Calculations on GeSn4C [Cm, No. 8] with PBEsol yield a Debye temperature (elastic) of 251.3 K.